Task: estimate the r2SCAN+rVV10 result for (1-ethyl-1,4-cyclohexadiene)(ethylbenzene)ruthenium adsorbed on a full inhibitor layer of butanethiol (bound by BuSH → C4H9S* + ½ H2; 5.7 per nm²) on clean ruthenium (0001) surface (1.57 nm² supercell).
Answer: shortest distance from the molecule's H to an inhibitor's H 2.20 Å, height of the precursor's Ru above the undisturbed layer's top heavy atom 3.7 Å and net Bader charge of the adsorbed molecule 0.01 e